First-principles data

When NbWS5 (Pmn21) is calculated with r2SCAN+rVV10, the volumetric mass density is 5.08 g cm⁻³, the formation energy ΔE_cp relative to the most competing phases is 32 meV per atom, the E_coh is 5.28 eV/atom and the D(E_F) is 0.07 per eV per atom.
We ran DFT-r2SCAN on Ta2Au2Ge (P4/m) and found that its volumetric mass density is 15.89 g cm⁻³, its formation energy ΔE_cp relative to the most competing phases is 68 meV per atom, its E_coh is 5.50 eV/atom and its D(E_F) is 0.41 per eV per atom.